Simulation summary

cubic antiperovskite SnBa3O, uniaxial [001] strain of +1.5% by MACE-MPA-0 (machine-learned potential) => strain energy per atom 1.372 meV atom⁻¹, σ_uniaxial (tensile > 0) 0.861 GPa
RbY2TlSe4 (P-6m2), -1% biaxial strain in the (11-20) plane by MACE-MPA-0 (machine-learned potential) => strain energy per atom 1.386 meV atom⁻¹, average in-plane stress (tensile positive) -0.725 GPa
NpSi3 (P4/mmm, #123), (001) in-plane biaxial strain of +2.4% by PET-OMat-S (machine-learned potential) => strain energy per atom 10.09 meV atom⁻¹, average in-plane stress (tensile positive) 4.060 GPa
Al2InGaN4 (C2/m, #12), uniaxial [001] strain of -0.75% by r2SCAN meta-GGA => strain energy per atom 0.719 meV atom⁻¹, σ_uniaxial (tensile > 0) -2.909 GPa
PdCu8 (I4/mmm), +1.2% uniaxial strain along [001] by PET-OMAD-S (machine-learned potential) => strain energy per atom 0.415 meV atom⁻¹, σ_uniaxial (tensile > 0) 0.970 GPa
Al3AuIn3Ge2 (P-62m, #189), (10-10) in-plane biaxial strain of +2.4% by DFT (PBEsol) (remark: doubtful) => strain energy per atom 8.170 meV atom⁻¹
Nb3Ta5 (P4/mmm, #123), (001)-plane biaxial strain: +1.5%, cell clamped out of plane by DFT (PBEsol) (remark: doubtful) => strain energy per atom 9.458 meV atom⁻¹
brookite titanium dioxide, (001) in-plane biaxial strain of +1.5% by CHGNet 0.3.0 (machine-learned potential) => strain energy per atom 3.450 meV atom⁻¹, average in-plane stress (tensile positive) 3.400 GPa
CsCl-type iron monoaluminide, uniaxial [110] strain of +1% by SevenNet-l3i5 (machine-learned potential) => strain energy per atom 1.008 meV atom⁻¹, σ_uniaxial (tensile > 0) 2.718 GPa
Zn2Hg3Se5 (Cm, #8), +3% strain along the [100] axis, no transverse cell relaxation by PET-MAD-S 1.6 (machine-learned potential) => strain energy per atom 6.930 meV atom⁻¹, σ_uniaxial (tensile > 0) 2.648 GPa
ZnK2Rb2P2 (R-3m, #166), +3.6% strain along the [1-100] axis, no transverse cell relaxation by r2SCAN meta-GGA => strain energy per atom 3.863 meV atom⁻¹, σ_uniaxial (tensile > 0) 0.968 GPa
C40 tungsten disilicide, uniaxial [1-100] strain of -0.8% by PET-MAD-S 1.6 (machine-learned potential) => strain energy per atom 1.018 meV atom⁻¹, σ_uniaxial (tensile > 0) -3.166 GPa
GaIn6As6Sb (R3m, #160), (0001) in-plane biaxial strain of +1.2% by DFT (PBEsol) => strain energy per atom 2.696 meV atom⁻¹, average in-plane stress (tensile positive) 1.273 GPa
metacinnabar (mercury sulfide), uniaxial [111] strain of -3.6% by DFT (PBEsol) => strain energy per atom 6.637 meV atom⁻¹, σ_uniaxial (tensile > 0) -2.231 GPa
Pt2NiCu9 (Cmmm), +3% biaxial strain in the (001) plane by PET-OMat-S (machine-learned potential) => strain energy per atom 7.756 meV atom⁻¹, average in-plane stress (tensile positive) 2.898 GPa
PbNb5 (Cmmm, #65), shear strain of +1.2% between the [001] and [100] directions by PET-MAD-S 1.6 (machine-learned potential) => strain energy per atom 0.383 meV atom⁻¹, shear stress σ_s 0.576 GPa
C8H7SbTe2 (P21), -1% biaxial strain in the (001) plane by r²SCAN+D3(BJ) => strain energy per atom 0.362 meV atom⁻¹, average in-plane stress (tensile positive) -0.410 GPa
strontium zirconium selenide (Pnma, #62), uniaxial [001] strain of +0.5% by DFT (PBEsol) => strain energy per atom 0.115 meV atom⁻¹, σ_uniaxial (tensile > 0) 0.311 GPa
3R-copper aluminum oxide, uniaxial [1-100] strain of +3% by PET-OMAD-S+D3(BJ) (machine-learned potential) => strain energy per atom 7.179 meV atom⁻¹, σ_uniaxial (tensile > 0) 7.729 GPa
PtAgF6 (R-3), +1% uniaxial strain along [1-100] by PET-MAD-S 1.6 (machine-learned potential) => strain energy per atom -0.440 meV atom⁻¹, σ_uniaxial (tensile > 0) 0.169 GPa
Zn6STe5 (P3m1, #156), (10-10) in-plane biaxial strain of +1.5% by DFT (PBEsol) => strain energy per atom 3.371 meV atom⁻¹, average in-plane stress (tensile positive) 1.428 GPa
phenacite-type zinc germanate, -3% strain along the [0001] axis, no transverse cell relaxation by PET-OMAD-S+D3(BJ) (machine-learned potential) => strain energy per atom 7.783 meV atom⁻¹, σ_uniaxial (tensile > 0) -6.374 GPa
Al3Pt2 (P-3m1, #164), uniaxial [11-20] strain of +1% by PET-MAD-S 1.6 (machine-learned potential) => strain energy per atom 0.900 meV atom⁻¹, σ_uniaxial (tensile > 0) 1.811 GPa
Sn2GeSeTe2 (P3m1), -2% biaxial strain in the (0001) plane by DFT (PBEsol) => strain energy per atom 5.658 meV atom⁻¹, average in-plane stress (tensile positive) -1.618 GPa
Mg4CaSrO6 (C2/m, #12), (001) in-plane biaxial strain of +0.5% by rigid-ion Morse (force field) => strain energy per atom 0.431 meV atom⁻¹, average in-plane stress (tensile positive) 1.148 GPa
SnPb4S5 (R-3m, #166), shear strain of +2.25% between the [11-20] and [1-100] directions by r2SCAN meta-GGA => strain energy per atom 1.418 meV atom⁻¹, shear stress σ_s 0.767 GPa
Pb6STe5 (C2/m, #12), (010) in-plane biaxial strain of -2% by DFT (PBEsol) => strain energy per atom 7.759 meV atom⁻¹, average in-plane stress (tensile positive) -1.951 GPa
sodium carbonate (P63/mmc, #194), (0001)-plane biaxial strain: -1.5%, cell clamped out of plane by DFT (PBEsol) => strain energy per atom 2.818 meV atom⁻¹, average in-plane stress (tensile positive) -2.552 GPa
K4Pt2Te3Se (Cm), +1.6% biaxial strain in the (100) plane by DFT (PBEsol) => strain energy per atom 2.973 meV atom⁻¹, average in-plane stress (tensile positive) 0.982 GPa
copper zinc germanium sulfide (Ama2, #40), (100)-plane biaxial strain: +1.5%, cell clamped out of plane by PET-OMat-S (machine-learned potential) => strain energy per atom 3.637 meV atom⁻¹, average in-plane stress (tensile positive) 1.939 GPa
Bi6S2Te7 (C2/m, #12), (100) in-plane biaxial strain of -4.5% by rev-vdW-DF2 => strain energy per atom 18.97 meV atom⁻¹, average in-plane stress (tensile positive) -0.906 GPa
NbRb2Br2I4 (C2/m, #12), uniaxial [100] strain of +1% by SevenNet-0 (machine-learned potential) => strain energy per atom 0.082 meV atom⁻¹, σ_uniaxial (tensile > 0) 0.062 GPa